When atomic H adsorbed on α-cristobalite SiO2(101) with 4.9 single silanols per nm² (coverage 0.61 per nm²) is calculated with r²SCAN+rVV10 (remark: this method missed its lab check), the adsorption energy (negative if bound) is -0.08 eV and the binding energy relative to ½ H2 (negative = more stable than ½ H2) is 2.25 eV. When an excess Co atom in non-crystalline SiO2 (charge +2, mean over cells' lowest sites) is calculated with r2SCAN meta-GGA (remark: this method missed its lab check; a learned potential made the glass), the minimum interatomic distance to Co is 1.99 Å. We ran r2SCAN meta-GGA on an In atom (bonded to 5 O; 3.85 Å from the defect) at interstitial H (charge +1; as a hydroxyl; nearest metals Zn at 2.6 Å, In at 2.7 Å, In at 2.8 Å, Ga at 3.2 Å and Ga at 3.2 Å) in a-InGaZnO4 at a low density of 5.53 g/cm³ (remark: such values missed their lab check, which had only other elements; a learned potential made the glass; includes a lasting rearrangement of the glass) and found that its ¹¹⁵In NQCC (C_Q) is -126 MHz and its η (EFG) is 0.31. We ran rev-vdW-DF2//r²SCAN+rVV10 on the reaction Mo(NtBu)2(NMe2)2 → C12H29MoN4* + H* (by C-H scission; Mo(NtBu)2(NMe2)2 = bis(tert-butylimido)bis(dimethylamido)molybdenum) on clean Cu(111) (1.48 nm² cell) (remark: not checked against measurements) and found that its reaction energy with the products still adsorbed and the surface annealed, referenced to the separated reactants is -0.63 eV. We ran r²SCAN+rVV10 on SiF4 on θ-TaN(0001), clean Ta-terminated slab (coverage 1.12 per nm², intact) (remark: this method missed its lab check; the surface is metastable, as it has a lower form; at best metastable, as a reacted form is lower in r2SCAN+rVV10) and found that its adsorption energy (negative if bound) is -1.23 eV. We ran ωB97M(2) with measured sublimation enthalpies and rev-vdW-DF2's formation energy of the solid on the reaction NbCp(CO)4(g) + 2 SiH3CH3(g) → NbSi2(s) + 5/3 CH3CCH(g) + 4 CO(g) + 7/6 H2(g) + 2 CH4(g) (remark: the same calculation in ωB97M-V missed its lab check) and found that its ΔH_rxn(298 K) is 2.02 eV. We ran rev-vdW-DF2//r²SCAN+rVV10 on the reaction O-H* + HfCl4 → O-HfCl3* + HCl at a full inhibitor layer of acetic acid (bound by AcOH + OH* → C2H3O2* + H2O; 4.1 per nm²), less one molecule per cell, on a-MoO3 surface (4.1 OH nm⁻²) representing the native oxide of molybdenum (1.46 nm² cell) (remark: not checked against measurements; a structure isn't fully relaxed; one patch of a glass that a learned potential made; the reference layer relaxed to a lower form) and found that its reaction energy from the separated reactants to the separated products is -0.60 eV. When In(CH3COCHCOCH3)3 in solid form (molecular crystal, space group P21/c, 4 formula units per primitive cell, hypothetical packing copied from the Cr analogue) is calculated with r²SCAN-D4//rev-vdW-DF2 (remark: the same calculation in rev-vdW-DF2 missed its lab check on differences between like compounds), the static-lattice sublimation energy is 131.6 kJ/mol, the molar sublimation enthalpy Δ_subH_m(298 K) is 127.3 kJ/mol and the ΔE_disp (D4 part of the static sublimation energy) is 79.5 kJ/mol. We ran r²SCAN+rVV10 on Zn-V co-doped wurtzite AlN with 4.17% Zn and 2.08% V on the cation sites (stress-free, one quasi-random Al45Zn2VN48 cell, single domain) (remark: not checked against measurements) and found that its piezoelectric tensor element e33 is 1.50 C/m2, its piezoelectric tensor element e31 is -0.58 C/m2, its piezoelectric tensor element e15 is -0.29 C/m2 and its piezoelectric stress constant e31,f of a clamped thin film is -1.02 C/m2. When wurtzite-structure GaN with 25% of its cation sites occupied by Sc ((0001) film at +2% biaxial strain, one quasi-random Ga36Sc12N48 cell) is calculated with r2SCAN meta-GGA (remark: not checked against measurements), the a lattice parameter is 3.339 Å and the c-axis lattice constant is 5.114 Å. When SiI4 on hydroxylated monoclinic HfO2(-111) with 2.3 terminal and 2.3 bridging OH per nm² (coverage 0.76 per nm², intact) is calculated with r²SCAN+rVV10 (remark: not checked against measurements; partly dissociated, with a bond stretched by over 18%; at best metastable, as a reacted form is lower in r2SCAN+rVV10), the adsorption energy (negative if bound) is -1.36 eV. When a Zn atom (neighbours O at 1.90, 1.94, 2.02 and 2.04 Å; nearest metal Ga at 2.88 Å; 4.12 Å from the defect) at interstitial H (charge 0; as H on metal; nearest metals Zn at 1.7 Å, In at 2.3 Å, Zn at 2.5 Å, Ga at 2.6 Å and Ga at 3.2 Å) in amorphous 1:3:6 indium-gallium-zinc oxide is calculated with HSE06 on r²SCAN geometries (remark: a learned potential made the glass; the structure isn't a minimum in HSE06; this form is never the stable one in HSE06), the s-orbital spin population in the atom's PAW sphere is 0.001 electrons, the l = 1 projected spin population in the atom's PAW augmentation sphere is 0.006 electrons and the d spin density integrated over the atom's PAW sphere is 0.010 electrons. We ran a collision-limit estimate on ωB97M(2)//PBE0-D3(BJ) on the gas-phase reaction Ru(tBu-amd)2(CO)2 → Ru(tBu-amd)(CO)2 + tBu-amd (tBu-amd: N,N'-di-tert-butylacetamidinato) (remark: not checked against measurements) and found that its log10 of the upper limit to the high-pressure-limit rate constant (s⁻¹) at 200 °C is -15.0, its log10 of the upper limit to the high-pressure-limit rate constant (s⁻¹) at 300 °C is -8.3 and its log10 of the upper limit to the high-pressure-limit rate constant (s⁻¹) at 400 °C is -3.5. When wurtzite GaN with Ca on 16.7% of the cation sites and Nb on 8.33% of the cation sites (stress-free, one quasi-random Ga36Ca8Nb4N48 cell, single domain) is calculated with r²SCAN+rVV10 (remark: this method missed its lab check), the piezoelectric strain constant d33 is 6.9 pm/V, the piezoelectric strain constant d31 is -3.1 pm/V, the piezoelectric strain constant d15 is -4.9 pm/V and the effective thin-film piezoelectric constant d33,f, clamped in plane, along c is 4.31 pm/V. We ran DFT (PBEsol) on Mn_W at the 1/2⟨111⟩ edge dislocation in cubic W (space group Im-3m) (Burgers vector 1/2⟨111⟩, line along ⟨112⟩, glide plane (110), one defect per 7.7 Å of line) and found that its d_NN(Mn) at the dislocation core is 2.39 Å, its Löwdin charge on Mn at the dislocation core is 0.31 e, its separation between the most favourable binding site and the centre of the dislocation core is 1.0 Å and its Voronoi excess volume of its most favourable core site before segregation is -2.8 %. We ran PBE0-D3(BJ) on r²SCAN+rVV10 geometries on the reaction Na-O + H2O → Na-OH + H-O of one molecule with one Na-O bond in amorphous Na2Si2O5 (at one 2.23 Å bond picked as typical, with the attacked Na bonded to 5 O, and the leaving O to 1 Si and 3 Na at angles of 97°, 97° and 134° to the bond) (remark: a learned potential made the glass; the attacked bond doesn't fully break) and found that its theoretical gamma-point energy gap of the simulation cell at the TS geometry is 5.70 eV and its theoretical product-state energy gap of the cell at the Gamma point is 5.72 eV. When the O2 interstitial in amorphous Ga-Zn oxide with a cation ratio of Ga:Zn = 1:2 (at a site beside a void where it rests at charge 0 as a triplet O2 molecule, with O bonded to no metal, and O bonded to no metal) is calculated with r2SCAN meta-GGA (remark: a learned potential made the glass; not checked against measurements, and a related check on crystals missed; one site in one model), the transition level (0/2-) below E_c is 0.35 eV. When an isolated pair of neutral He and S atoms (lowest electronic state found, the interaction energy over the bare nuclei's repulsion) is calculated with scalar-relativistic r²SCAN (remark: not checked against measurements), the screening function φ(0.05 Å) is 0.718, the screening function φ(0.07 Å) is 0.644, the screening function φ(0.1 Å) is 0.550, the screening function φ(0.125 Å) is 0.485, the screening function φ(0.15 Å) is 0.430 and the screening function φ(0.2 Å) is 0.348. We ran transition-state theory on RPBE on a single Ru adatom on Ru(0001) with a quarter monolayer of O (remark: not checked against measurements; the adatom is metastable, as it's lower once it enters or rearranges the surface; the added element's arrangement is assumed; the prefactor is assumed, and may be tenfold off) and found that its adatom hop rate per path along the easy diffusion direction at 25 °C is 0.017 s⁻¹, its adatom hop rate per path along the easy diffusion direction at 100 °C is 18 s⁻¹, its adatom hop rate per path along the easy diffusion direction at 250 °C is 54000 s⁻¹ and its adatom hop rate per path along the easy diffusion direction at 400 °C is 4.9e+06 s⁻¹. We ran r²SCAN+rVV10 on an isolated Ru adatom on the single-layer Mo0.75Ru0.25/Mo(110) surface alloy (remark: not checked against measurements; the added element's arrangement is assumed) and found that its minimum activation energy for surface diffusion by hopping is 0.882 eV. We ran scalar-relativistic r²SCAN on a single gas-phase pair of neutral Cu and Tc atoms (lowest electronic state found, positive if the Tc end is positive) and found that its dipole moment at a separation of 1.3 Å is 2.98 D, its dipole moment at a separation of 1.4 Å is 2.91 D, its dipole moment at a separation of 1.5 Å is 1.44 D, its dipole moment at a separation of 1.6 Å is 1.84 D, its dipole moment at a separation of 1.8 Å is 1.50 D and its dipole moment at a separation of 2 Å is 1.29 D. We ran DFT-LDA on Sn-alloyed SrTiO3 perovskite with 6 Sn on the Ti sublattice per 8 formula units (one quasi-random cell, stress-free, space group P21, pseudocubic axes a ≤ b ≤ c, single domain at 0 K and fixed strain) (remark: the same calculation in r2SCAN+rVV10 missed its lab check; omits the quantum motion that keeps real SrTiO3 non-polar) and found that its minimum principal static relative permittivity is 20.3, its intermediate principal static relative permittivity is 24.8 and its maximum static dielectric eigenvalue ε_max is 25.4. When the reaction Cu(acac)2* → Cu(acac)* + acac* on Al-terminated θ-CuAl2(001) precovered with 3.8 CH3 per nm² (1.83 nm² cell, acac: acetylacetonate) is calculated with harmonic transition-state theory on RPBE//rev-vdW-DF2 (remark: the surface itself rearranges; it may split as it lands; the barrier may be far too high, as the path may not begin at the reactant's lowest pose; the layer rearranges into a higher form than its reference, and a lower one may exist; the search may have missed a lower arrangement of the layer; an earlier saddle may be higher; may be too fast, as any rise to the separated fragments isn't counted), the log₁₀ of the forward rate constant k_f (s⁻¹) at 200 °C is 8.1, the log₁₀ of the forward rate constant k_f (s⁻¹) at 300 °C is 9.0 and the log₁₀ of the forward rate constant k_f (s⁻¹) at 400 °C is 9.6. We ran HISS on an O dangling bond (backed by one Si) near the interface of SiO2 on Si(001) (3.8 Å into the amorphous SiO2 from interface 1, total charge 0, reaction: O-H → bare O + H on a nearby anion) (remark: one path at one site in one model; not checked against measurements) and found that its reaction energy ΔE_r (E_FS − E_IS) is 2.48 eV. When a free-standing [100] nanowire (d = 0.58 nm) of cubic intermetallic RhAl (space group Pm-3m) (6 atoms per repeat, as Al3Rh3) is calculated with r2SCAN meta-GGA, the density of states at the Fermi level is 0.430 states/(eV atom). We ran r²SCAN+rVV10 on the reaction Si-N + CH3OH → Si-OCH3 + H-N of one molecule with one Si-N bond in Si36N22C28H54 model of a-SiCN:H at 39 at% H (at one 1.75 Å bond picked for a low transition state, with the attacked Si bonded to 1 H and 3 N, and the leaving N to 3 Si at angles of 113° and 122° to the bond, with the molecule beside it, before it reacts) (remark: the glass is a bond-switching model) and found that its net Bader charge of the silicon atom under attack is 2.98 e, its atoms-in-molecules (AIM) net charge of the leaving nitrogen is -2.31 e, its Bader charge on the O atom of the molecule is -1.17 e and its transferred-H Bader charge is 0.60 e. When an interstitial O2 molecule in amorphous In-Ga-Zn oxide (In:Ga:Zn = 1:2:1) (charge -2, as a peroxide ion, with O bonded to Ga at 1.89 Å, In at 2.30 Å, and O bonded to In at 2.20 Å, In at 2.31 Å) is calculated with r2SCAN meta-GGA (remark: a learned potential made the glass), the O–O bond distance is 1.480 Å, the highest local vibrational mode frequency of the defect (harmonic, frozen host) is 860 cm⁻¹ and the mean Bader charge on those oxygen atoms is -0.71 e. We ran RPBE ΔSCF on r²SCAN+rVV10 geometries on a Co atom (bonded to H, 5 C and Co) of intact adsorbed dicobalt hexacarbonyl tert-butylacetylene on p(2×2)-O/Ir(111) (0.25 ML, fcc hollow) (coverage 0.98 per nm²) (remark: not checked against measurements; at best metastable, as a reacted form is lower; less sure for a transition metal in a compound) and found that its core-level Co 2p3/2 binding-energy shift (relative to Co bonded to 5 C and Co in gaseous CCTBA, after adding the adsorbate-free surface's work function) is -0.90 eV. When the reaction Zn(CH3)2(g) → ZnCH3* + CH3* (dissociative adsorption; ZnCH3 goes to the P atom and CH3 to the In atom) at two top atoms that surface each other across a trough (bare In and bare P) on clean (110)-oriented InP surface (1.47 nm² cell) is calculated with ωB97M-V//r²SCAN+rVV10 (remark: r2SCAN+rVV10 missed its lab check on barriers), the activation barrier from the adsorbed state is 0.30 eV, the ΔE_TS with reactants at infinite separation as reference is -0.66 eV, the backward reaction barrier is 0.20 eV and the overall barrier height, largest energy difference between any state and a later, higher one is 0.30 eV. When the ligand transfer F* + HCl → Cl* + HF, which hands Cl to a top Ga atom (originally bonded to 3 F and 2 O) on β-Ga2O3(010) slab with a fluorinated surface holding 11.6 F per nm² (1.37 nm² cell) is calculated with HSE06-D3(BJ)//r²SCAN+rVV10 (remark: not checked against measurements; the surface is metastable, as it has a lower form), the pre-reaction adsorption energy, negative for a bound state is -0.62 eV, the reaction energy from the separated reactants to the separated products is -0.53 eV, the reaction energy before product desorption, relative to the separated reactants is -1.51 eV and the product desorption energy is 0.98 eV. We ran transition-state theory on rev-vdW-DF2//r²SCAN+rVV10 on the reaction N-H* + RuCp2 → N-Ru(C5H5)* + CpH (RuCp2 = bis(cyclopentadienyl)ruthenium) at a full inhibitor layer of acetylacetone (enol) (bound by Hacac + NH2* → C5H7O2* + NH3; 3.4 per nm²) on amorphous Si3N4 with 4.3 NH2 and 4.3 NH per nm² (1.16 nm² cell, gas at 10 Pa) (remark: not checked against measurements; from a constrained structure, not a true saddle; its edge-sharing tetrahedra may be unusually reactive; one patch of a glass that a learned potential made; the final products' energy is unknown; the slab has a lower form; with estimated vibrations) and found that its log10(r_net / s⁻¹) per site at 150 °C, competing reactions neglected is -68.6, its log10(r_net / s⁻¹) per site at 250 °C, competing reactions neglected is -55.6 and its log10(r_net / s⁻¹) per site at 350 °C, competing reactions neglected is -46.7. When multilayer WS2 with 6 layers ordered AbA, BcB, CaC, AbA, BcB, CaC from the bottom up (sites lettered from the bottom, anions in capitals) is calculated with rev-vdW-DF2 (remark: not checked against measurements), the theoretical electronic band gap is 0.97 eV.